DFT results

GaN, diffusion of the $\mathrm{Y_{Ga}}$-$\mathrm{Vac_{Ga}}$ complex, path: the lowest for long-range travel within one plane, charge -3 by HSE06 hybrid DFT (remark: not checked against measurements) => migration energy 2.52 eV
diffusion of the Si self-interstitial along the coincidence interface of tetragonal MoSi2(110) with bcc Ta(110), 3:7 lattice match, 24.7° rotation, strains of 1.4% and -3.1% in Ta by GGA-PBEsol (remark: the same calculation in r2SCAN missed its lab check; an idealized interface) => [-111] migration barrier 1.17 eV, migration barrier in the plane, perpendicular to [-111] 1.17 eV, lowest activation energy for migration along the boundary minus that in the bulk 0.76 eV, migration barrier in the easiest direction minus the bulk's, plus the segregation energy -3.03 eV
NiSi (Pnma), Fe migration by the interstitial mechanism, axes b < a < c by optB86b-vdW on r2SCAN geometries (remark: not checked against measurements) => migration barrier E$_m$ (∥ [010]) 2.54 eV, migration energy in the (100) plane 2.68 eV, 3D migration barrier 3.28 eV, formation energy of the highest transition state for Fe migration, referenced to bulk Fe 3.24 eV, energy cost of the true interstitial over the most stable form, where it replaces a host atom on its site 0.88 eV, direct interstitial hopping barrier (no intermediate substitutional configuration) 2.41 eV
diffusion of the Si self-interstitial along the (211) twin boundary in C11b MoSi2 by r2SCAN meta-GGA (remark: not checked against measurements) => [1-20] migration barrier 0.90 eV, [21-5] migration barrier 0.90 eV, lowest activation energy for migration along the boundary minus that in the bulk 0.48 eV, migration barrier in the easiest direction minus the bulk's, plus the segregation energy -3.49 eV
hcp Co, migration of the H interstitial, path: the lowest for long-range travel by GGA-PBEsol => migration energy 0.62 eV
ZrN (Fm-3m), Ag migration by the interstitial mechanism by optB86b-vdW on r2SCAN geometries (remark: not checked against measurements) => 3D migration barrier 1.42 eV, formation energy of the highest transition state for Ag migration, referenced to bulk Ag 11.59 eV, energy cost of the true interstitial over the most stable form, where it replaces a host atom on its site 0.93 eV, direct interstitial hopping barrier (no intermediate substitutional configuration) 0.49 eV
ZrSi$_2$ (Cmcm, No. 63), Zr-Si divacancy by r2SCAN meta-GGA (remark: this method missed its lab check on diffusion in compounds; a lower path may exist) => migration energy along a 2.31 eV, activation energy for diffusion along a (formation + migration), stoichiometric crystal at 300 °C 4.73 eV, activation energy for migration along [001] 2.28 eV, activation energy for diffusion along c (formation + migration), stoichiometric crystal at 300 °C 4.70 eV
TiSi$_2$ (Fddd, No. 70), vacancy-mediated Mo diffusion, substituting for Ti, as a complex with a vacant Ti site, axes ordered a < b < c by RPBE on r2SCAN geometries (remark: not checked against measurements; activation energies built on it missed their lab check) => 3D migration barrier 4.86 eV, highest saddle-point energy for solute jumps, relative to the most stable solute–vacancy pair 4.86 eV
Hf2Si (I4/mcm), Hf-Si divacancy by RPBE (remark: the same calculation in r2SCAN missed its lab check on diffusion in compounds; a lower path may exist) => E$_m$ in the basal plane 1.54 eV, activation energy for diffusion in the basal plane (formation + migration), stoichiometric crystal at 300 °C 7.12 eV
ZnO, diffusion of the $\mathrm{Cu_{Zn}}$-$\mathrm{Vac_{Zn}}$ complex, path: the lowest for long-range travel within one plane, charge -2 by HSE06 hybrid DFT (remark: not checked against measurements) => migration energy 1.23 eV
CoSi$_2$ (Fm-3m, No. 225), migration of the Ag interstitial by r2SCAN meta-GGA (remark: not checked against measurements; a lower path may be missing) => 3D migration barrier 3.01 eV, formation energy of the highest transition state for Ag migration, referenced to bulk Ag 5.38 eV, direct interstitial hopping barrier (no intermediate substitutional configuration) 3.53 eV
Al2Y (Fd-3m), Al-Y divacancy by r2SCAN meta-GGA (remark: this method missed its lab check on diffusion in compounds) => migration energy 0.94 eV, diffusion activation energy Q, E$_f$ + E$_m$, stoichiometric composition at 300 °C 4.07 eV
diffusion of the Si self-interstitial along the coincidence interface of tetragonal MoSi2(110) with β-Si3N4(0001), 3:1 coincidence cell, rotation angle 29.9°, Si$_3$N$_4$ strained by 3.1% and 2.8% by GGA-PBEsol (remark: the same calculation in r2SCAN missed its lab check; an idealized interface; may depend on the cell's width) => [-111] migration barrier 1.76 eV, migration barrier in the plane, perpendicular to [-111] 1.76 eV, lowest activation energy for migration along the boundary minus that in the bulk 1.35 eV, migration barrier in the easiest direction minus the bulk's, plus the segregation energy -4.77 eV
PtAl (P2$_1$3, No. 198), Pt on Al's site paired with one Al vacancy by RPBE (remark: the same calculation in r2SCAN missed its lab check on diffusion in compounds) => migration energy 1.13 eV, diffusion activation energy Q, E$_f$ + E$_m$, stoichiometric composition at 300 °C 3.73 eV
Pt2Al3 (P-3m1), Al vacancy by GGA-PBEsol (remark: the same calculation in r2SCAN missed its lab check on diffusion in compounds) => E$_m$ in the basal plane 1.09 eV, activation energy for diffusion in the basal plane (formation + migration), stoichiometric crystal at 300 °C 2.92 eV, basal-plane migration barrier relative to the lowest metastable state on the path 0.74 eV, activation energy for migration along [001] 1.15 eV, activation energy for diffusion along c (formation + migration), stoichiometric crystal at 300 °C 2.98 eV
zinc-blende AlAs (F-43m), P migration by the interstitial mechanism, path: the lowest for long-range travel, charge +1 by GGA-PBEsol (remark: not checked against measurements) => migration energy 0.58 eV